We ran PBEsol on rescaled RPBE geometries on interstitial Br in Ni [Fm-3m] (ferromagnetic, under 1 bar each of HBr and H2, if no compound forms) (remark: not checked against measurements; the small cell strains the interstitial, raising its energy) and found that its common logarithm of the equilibrium Br-to-host atom ratio in solid solution at 100 °C is -94.6, its common logarithm of the equilibrium Br-to-host atom ratio in solid solution at 400 °C is -54.5 and its common logarithm of the equilibrium Br-to-host atom ratio in solid solution at 800 °C is -35.7.